First-principles data

formula & system & theory & remark & log10(rate/s⁻¹) per free site from the gas at 1 Torr, 600 °C & log10(rate/s⁻¹) per free site from the gas at 1 Torr, 800 °C & log10(rate/s⁻¹) per free site from the gas at 1 Torr, 1000 °C & log10 of the rate coefficient in s⁻¹ for crossing the barrier out of the adsorbed state at 400 °C & log10 of the rate coefficient in s⁻¹ for crossing the barrier out of the adsorbed state at 600 °C & log10 of the rate coefficient in s⁻¹ for crossing the barrier out of the adsorbed state at 800 °C \\
\hline
H-covered Si(110) surface, apart from the reacting sites & reaction NH3(g) → NH2* + H* (dissociative adsorption) at two bonded surface atoms (bare Si and bare Si), slab model with a 1.25 nm² lateral cell & transition-state theory on rev-vdW-DF2//r2SCAN+rVV10 & r2SCAN+rVV10 missed its lab check on barriers & 4.6 & 4.2 & 4.0 & 6.6 & 8.1 & 9.0 \\